DFT results

Within HSE06, on the structure from r²SCAN+U, Fe1 O4 Sb1 (I41md) is found to have an electronic dielectric constant of 4.65.